Simulation summary

Compound, Space group, Method, me* [m₀]
monoclinic RbH5, C2/m, r2SCAN meta-GGA, 0.51
monoclinic Rb2SmAcTe4, P2/m, r2SCAN+rVV10, 0.55
RbCu2SbBr6, R-3, r2SCAN+rVV10, 0.75
RbBaPO4, Pnma, r2SCAN meta-GGA, 0.49
orthorhombic FrRb2F3, Immm, r2SCAN meta-GGA, 0.42
monoclinic KCaMnBr5, C2/c, r2SCAN+U+rVV10, 2.60
CsCuZn2Cl6, C2/c, r2SCAN+rVV10, 0.50
triclinic CsCdFe2Cl8, P-1, r2SCAN+U+rVV10, 26.00
triclinic C12H10N2O3, P-1, r2SCAN+rVV10, 12.00
monoclinic NaTl2WF6, C2/m, r2SCAN+U, 0.48
monoclinic CaAg2CoF6, P21/c, r2SCAN+U, 0.52
monoclinic K3YAc2S6, C2/m, r2SCAN+rVV10, 0.61
monoclinic Na2U3S8, C2/m, r2SCAN+rVV10, 0.63
triclinic C8H8BrNO, P-1, r2SCAN+rVV10, 9.60
tetragonal C2H10Cl2N2Pt, P4/mnc, r2SCAN+rVV10, 2.30
monoclinic KAgHfS3, P21/m, r2SCAN meta-GGA, 0.88
orthorhombic Cs2PtCl3F, Amm2, r2SCAN+rVV10, 1.20
cubic Rb2ThTeO6, Fm-3m, r2SCAN meta-GGA, 0.67
monoclinic C16H16ClNO4, Cc, r2SCAN+rVV10, 13.00
monoclinic LiSn2IBr4, C2/m, r2SCAN+rVV10, 0.57
tetragonal Tl3Mn2Cl7, I4/mmm, r2SCAN+U+rVV10, 0.64
trigonal Nb3TeI3Cl4, P3m1, r2SCAN+rVV10, 2.30
KPdHCl6, P-1, r2SCAN+rVV10, 3.70
Cs2OsBr5Cl, I4mm, r2SCAN+rVV10, 16.00